{"compound": "a-ZnSnO3", "system": "reaction Zn-O + NH3 → Zn-NH2 + H-O of one molecule with one Zn-O bond, attack at the Zn of one ZnO4 unit, on a typical 2.09 Å bond whose leaving O is linked to 2 Sn and 1 Zn at 95° and 140° to it", "method": "r2SCAN+rVV10", "remark": "this method missed its lab check on reaction energies; a learned potential made the glass; other bonds change too; the search is unsure in glasses with a metal", "reaction energy (from the free gas and the empty glass, negative if favourable) [eV]": 0.79}
{"compound": "beta-Ga2O3", "system": "defect pair of Zn on the Ga site and an O vacancy, energetically preferred configuration in each charge state", "method": "r²SCAN", "remark": "not checked against measurements", "relaxation volume (charge +1, Fermi level at the valence band top) [Å³]": 3.8, "relaxation volume (charge +1, Fermi level at the conduction band bottom) [Å³]": 11.0, "slope of the formation energy with tensile biaxial strain in the (001) plane (charge +1, Fermi level at the valence band top) [meV/%]": -51, "slope of the formation energy with tensile strain under uniaxial stress along [100] (charge +1, Fermi level at the valence band top) [meV/%]": 28}
{"compound": "isolated Ag adatom on W(100)", "method": "transition-state theory on RPBE with r2SCAN+rVV10's prefactor", "remark": "the same calculation in r2SCAN+rVV10 missed its lab check on barriers", "rate per path of hopping in the second easiest direction (25 °C) [s⁻¹]": 440000, "rate per path of hopping in the second easiest direction (100 °C) [s⁻¹]": 9.1e+06, "rate per path of hopping in the second easiest direction (250 °C) [s⁻¹]": 2.9e+08, "rate per path of hopping in the second easiest direction (400 °C) [s⁻¹]": 2e+09}
{"compound": "SiCl4 on Si-terminated TaSi2(10-12) with a preadsorbed N(CH3)2 density of 3.9 × 10¹⁴ cm⁻²", "system": "slab area 1.53 × 10⁻¹⁴ cm² per cell", "method": "rev-vdW-DF2", "longest Cl-Si bond length within the adsorbate [Å]": 2.04}
{"compound": "F on O's site in amorphous In-Ga-Zn oxide (In:Ga:Zn = 1:2:1)", "system": "at an O site originally bonded to Zn at 1.93 Å, Zn at 1.94 Å, Zn at 2.01 Å, Ga at 2.02 Å", "method": "HSE06", "remark": "a learned potential made the glass; not checked against measurements; one site in one model", "Fermi level, counted upwards from the conduction band minimum, at which the ion takes two electrons and parts into a neutral O vacancy and a distant ion (charge +1) [eV]": 0.72}
{"compound": "amorphous indium gallium zinc oxide with an atomic ratio of In:Ga:Zn = 2:3:1", "system": "O atom (of those within 4 Å) whose 1s level changes most at an O vacancy (charge +2)", "method": "r2SCAN with a full core hole", "remark": "such values missed their lab check; a learned potential made the glass; some sites include a lasting rearrangement of the glass", "onset of the O K-edge absorption (where the cross-section reaches 0.25 Mb, with 1 eV broadening, calibrated to ZnO's measured peak, mean over the 7 sites where it's bonded to 1 In and 2 Ga) [eV]": 532.41, "onset of the O K-edge absorption (where the cross-section reaches 0.25 Mb, with 1 eV broadening, calibrated to ZnO's measured peak, mean over the 4 sites where it's bonded to 1 In, 2 Ga and 1 Zn) [eV]": 532.42, "centroid of the O K-edge absorption (over 528 to 548 eV, with 1 eV broadening, calibrated to ZnO's measured peak, mean over 36 sites) [eV]": 538.44, "centroid of the O K-edge absorption (over 528 to 548 eV, with 1 eV broadening, calibrated to ZnO's measured peak, lowest of 36 sites) [eV]": 537.75, "centroid of the O K-edge absorption (over 528 to 548 eV, with 1 eV broadening, calibrated to ZnO's measured peak, highest of 36 sites) [eV]": 539.00, "scatter (1σ) of the centroid of the O K-edge absorption (over 36 sites) [eV]": 0.26}
{"compound": "HCOOH adsorbed on Ru(0001) precovered with 1.3 cod per nm²", "system": "1.59 nm² cell, cod: 1,5-cyclooctadiene", "method": "optB88-vdW//rev-vdW-DF2", "remark": "the same calculation in rev-vdW-DF2 missed its lab check on clean surfaces", "adsorption energy (negative if bound) [eV]": -0.76}
{"compound": "atomic O on the Pd(111) surface", "system": "the most weakly bound atom of an adsorbed layer of 15.1 O atoms/nm² (9 per cell), with the others left on the surface, most stable site", "method": "rev-vdW-DF2", "remark": "metastable, as a structure with a displaced host atom lies over 1 eV lower", "vibrational frequency of O in the fixed host (lowest of three modes) [cm⁻¹]": 381, "vibrational frequency of O in the fixed host (middle of three modes) [cm⁻¹]": 381, "vibrational frequency of O in the fixed host (highest of three modes) [cm⁻¹]": 427}
{"compound": "4H-SiC", "system": "defect pair of Cl on the C site and Ti on the Si site, 4H polytype, charge 0, spin 1/2, on the quasi-cubic site of C and the quasi-cubic site of Si, about Cs symmetry, nucleus: Ti with 4 C at 1.96 to 2.39 Å, 1 Cl at 2.41 Å and 1 Si at 2.64 Å, part of the defect and with the most spin", "method": "HSE06", "remark": "not checked against measurements; the ground state is unsure", "quadrupole coupling eQVzz/h of ⁴⁷Ti [MHz]": 51.3, "field-gradient asymmetry η": 0.56}
{"compound": "c-In2O3", "system": "defect pair of Mg on the In site and an In vacancy, 6-fold O-coordinated In site (mean distance 2.18 Å) and 6-fold O-coordinated In site (mean distance 2.19 Å), total magnetic moment 3 μB for q = +1 and 2 μB for q = 0", "method": "r²SCAN", "remark": "the same atoms are lower as another defect; the host also self-traps holes; such barriers missed their lab check, and real ones can be far lower", "classical capture barrier from the configuration-coordinate curves (hole capture at charge 0) [eV]": 0.01, "Marcus capture barrier (hole capture at charge 0) [eV]": 0.02}
{"compound": "SiO2 on Si0.5Ge0.5(001) biaxially strained to the Si lattice constant", "system": "O atom (bonded to 2 Si at 1.65 Å with an angle of 127°; 2.5 Å from the defect's centre; 1.4 Å into the Si0.5Ge0.5 from the interface) at interstitial H (charge 0; spin moment 1 μB; 0.6 Å into the amorphous SiO2 from the interface) in a stack", "method": "HSE06 ΔSCF", "remark": "atoms' shifts narrowly missed their lab check; one small model of the interface; the alloy is an ordered stand-in; the mean of any spin-split line; includes a wider rearrangement of the stack; includes this model's interface dipole", "core-level O 1s binding-energy shift (relative to the mean line inside the amorphous SiO2 without the defect) [eV]": -1.34}
{"compound": "bare germanium (100) with p(2×2) dimer buckling", "system": "one impact of a neutral 15 eV Ar atom, perpendicular incidence, path 1.00 Å from one Ge lying 1.6 Å below the top and 1.57 Å from a second Ge lying 3.0 Å below the top, slab temperature 0 K, depths referenced to the highest host atom, positive downward", "method": "r2SCAN molecular dynamics", "remark": "one trajectory, not a mean", "kinetic energy of the projectile (at 44 fs) [eV]": 5.58, "kinetic energy of the projectile (at 56.1 fs) [eV]": 6.63, "kinetic energy of the projectile (at 79.5 fs) [eV]": 5.19, "kinetic energy of the projectile (at 135.7 fs) [eV]": 3.35, "kinetic energy of the projectile (at 180.7 fs) [eV]": 3.86, "kinetic energy of the projectile (at 210.6 fs) [eV]": 3.94}
{"compound": "wurtzite GaN", "space_group": "P63mc", "system": "Mn on Ga's site next to interstitial F, charge -1, spin 2, about Cs symmetry, nucleus: Ga with 4 N at 1.89 to 1.96 Å, 3.23 Å from the atom with the most spin, mean of 2 alike", "method": "r2SCAN on HSE06 geometries", "quadrupole coupling eQVzz/h of ⁶⁹Ga [MHz]": -10.9, "net spin on the atom (in its Voronoi cell) [electrons]": 0.007}
{"compound": "(101) surface of α-cristobalite SiO2 with a single-silanol density of 4.9 nm⁻²", "system": "etch step (*O)TiF3 + H2O(g) → *OH + TiF3(OH)(g) (H2O breaking the last Ti-O back bond; once the site has reacted with 2 HF; Ti in place of the reacting Si atom; the site also has a dative bond to *OH), simulation box with 1.63 nm² in-plane area", "method": "HSE06-D3(BJ)//r2SCAN+rVV10 with a ωB97M-V cluster correction", "remark": "not checked against measurements", "adsorption energy before reaction (negative if bound) [eV]": -0.56, "reaction energy (from the separated reactants to the separated products) [eV]": 0.86, "reaction energy (from the separated reactants to the adsorbed products, before desorption) [eV]": -0.25, "desorption energy of the gaseous product [eV]": 1.12}
{"compound": "amorphous HfO2 film with TaN(001) top and bottom electrodes and 4.8 × 10¹⁴ cm⁻² of extra oxygen", "system": "N atom (bonded to 5 Ta at 2.08 to 2.22 Å; 2.1 Å from the defect's centre; 1.5 Å into the electrode from the electrode's outer plane) at interstitial H (3.2 Å into the electrode from the electrode's outer plane) in a stack", "method": "r²SCAN", "remark": "one small model of the interface; the stack has a lower, rebuilt form", "Bader charge of N (ground state) [e]": -1.62}
{"compound": "MgO", "space_group": "Fm-3m", "system": "Tc on Mg's site, charge +3, spin 1, about D4h symmetry, nucleus: O with 1 Tc at 1.93 Å and 5 Mg at 2.18 to 2.36 Å, 1.93 Å from the atom with the most spin, mean of 4 alike", "method": "DD-PBE0 on HSE06 geometries", "isotropic ¹⁷O hyperfine coupling a [MHz]": -1.77, "axial ¹⁷O hyperfine coupling b (A∥ = a + 2b) [MHz]": -6.50, "quadrupole coupling eQVzz/h of ¹⁷O [MHz]": 2.59, "net spin on the atom (in its Voronoi cell) [electrons]": 0.050}